Computed values

We ran r²SCAN+rVV10 on AuAsS (space group Pca21) (at 600 K) and found that its κL ∥ a (within one 100 nm grain) is 0.54 W m-1 K-1, its κL along b in a single 100 nm grain is 5.6 W m-1 K-1 and its intragranular κ_lat along the c axis (grain size 100 nm) is 4.6 W m-1 K-1.
We ran r²SCAN on FeAl2Se3S (space group P1) (at 300 K) and found that its κL ∥ a (within one 100 nm grain) is 3.2 W m-1 K-1, its κL along b in a single 100 nm grain is 3.4 W m-1 K-1 and its intragranular κ_lat along the c axis (grain size 100 nm) is 3.9 W m-1 K-1.
When YAsS4 (space group P-1) (at 600 K) is calculated with r²SCAN+rVV10, the κL ∥ a (within one 100 nm grain) is 1.5 W m-1 K-1, the κL along b in a single 100 nm grain is 1.1 W m-1 K-1 and the intragranular κ_lat along the c axis (grain size 100 nm) is 0.42 W m-1 K-1.
When ordered Sr0.5Ca0.5SnO3 (space group Pmc21) (at 300 K) is calculated with r²SCAN, the κL ∥ a (within one 100 nm grain) is 3.5 W m-1 K-1, the κL along b in a single 100 nm grain is 3.4 W m-1 K-1 and the intragranular κ_lat along the c axis (grain size 100 nm) is 3.6 W m-1 K-1.